DFT results

1. amorphous oxide of In and Ga in the atomic ratio 2:1, O atom (bonded to 1 In and 2 Ga; 3.85 Å from the defect) at an O vacancy holding two H (charge 0; as two H on metals; the missing O was bonded to 4 In; nearest metals In at 2.2 Å, In at 2.2 Å, In at 2.3 Å, In at 2.4 Å and Ga at 3.7 Å): HSE06 on r2SCAN geometries (remark: such values missed their lab check; a learned potential made the glass) NQCC C_Q for ¹⁷O 4.61 MHz
2. amorphous-phase In<sub>2</sub>O<sub>3</sub>, O atom (bonded to 4 In; 3.72 Å from the defect) at an O vacancy with one H 2.6 Å away (charge -1; as H on metal; the missing O was bonded to 4 In; the metals nearest to the vacant site are In at 1.8 Å, In at 2.1 Å, In at 2.3 Å, In at 3.0 Å and In at 3.9 Å): HSE06 on r2SCAN geometries (remark: such values missed their lab check; a learned potential made the glass; it may ionize in a larger cell; metals trap two of the electrons, and in HSE06 such forms are almost never as stable as charge +1) NQCC C_Q for ¹⁷O -1.86 MHz
3. non-crystalline In–Ga–Zn oxide with [In]:[Ga]:[Zn] = 4:1:1, O atom (bonded to 1 In, 1 Ga and 1 Zn; 2.75 Å from the defect) at an O vacancy holding one H (charge -1; as H on metal; the missing O was bonded to 2 In, 1 Ga and 1 Zn; nearest metals Zn at 2.0 Å, In at 2.2 Å, In at 2.3 Å, Ga at 2.5 Å and Ga at 3.3 Å): r²SCAN (remark: such values missed their lab check; a learned potential made the glass; it may ionize in a larger cell; metals trap two of the electrons, and in HSE06 such forms are almost never as stable as charge +1) NQCC C_Q for ¹⁷O 5.87 MHz, electric field gradient asymmetry parameter 0.37
4. non-crystalline In–Ga–Zn oxide with [In]:[Ga]:[Zn] = 2:3:1, O atom (bonded to 1 In, 2 Ga and 1 Zn; to 1 In and 2 Ga without the defect; 3.55 Å from the defect) at an O vacancy holding one H (charge +1; as H on metal; the missing O was bonded to 2 Ga and 1 Zn; nearest metals Ga at 1.7 Å, Zn at 2.2 Å, Ga at 2.2 Å, Zn at 2.8 Å and Ga at 3.2 Å): HSE06 on r2SCAN geometries (remark: such values missed their lab check; a learned potential made the glass; includes a lasting rearrangement of the glass) NQCC C_Q for ¹⁷O 3.58 MHz
5. amorphous oxide of In and Ga in the atomic ratio 1:2, O atom (bonded to 1 In and 2 Ga; 3.04 Å from the defect) at an O vacancy (charge +2; the missing O was bonded to 1 In and 2 Ga; nearest metals Ga at 2.1 Å, Ga at 2.4 Å, Ga at 2.8 Å, In at 3.2 Å and Ga at 3.4 Å): HSE06 on r2SCAN geometries (remark: such values missed their lab check; a learned potential made the glass; includes a lasting rearrangement of the glass) NQCC C_Q for ¹⁷O 6.21 MHz
6. amorphous-phase Ga<sub>2</sub>O<sub>3</sub>, O atom (bonded to 3 Ga; to 4 Ga without the defect; 2.36 Å from the defect) at an O vacancy (charge 0; the missing O was bonded to 3 Ga; nearest metals Ga at 1.6 Å, Ga at 1.7 Å, Ga at 1.8 Å, Ga at 3.2 Å and Ga at 3.4 Å): HSE06 on r2SCAN geometries (remark: such values missed their lab check; a learned potential made the glass) NQCC C_Q for ¹⁷O 3.07 MHz
7. non-crystalline In–Ga–Zn oxide with [In]:[Ga]:[Zn] = 3:1:1, O atom (bonded to 4 In; 3.31 Å from the defect) at an O vacancy holding one H (charge +1; as H on metal; the missing O was bonded to 4 In; nearest metals In at 2.1 Å, In at 2.2 Å, In at 2.6 Å, In at 2.6 Å and In at 3.7 Å): LAK on r2SCAN geometries (remark: such values missed their lab check; a learned potential made the glass) NQCC C_Q for ¹⁷O -4.32 MHz
8. amorphous oxide of Ga and Zn in the atomic ratio 1:1, O atom (bonded to 2 Ga and 1 Zn; 3.08 Å from the defect) at interstitial H (charge -1; as H on metal; nearest metals Zn at 1.7 Å, Zn at 1.7 Å, Zn at 3.2 Å, Ga at 3.3 Å and Ga at 3.3 Å): r²SCAN (remark: such values missed their lab check; a learned potential made the glass; usually not the lowest form at this charge) NQCC C_Q for ¹⁷O -4.82 MHz, electric field gradient asymmetry parameter 0.49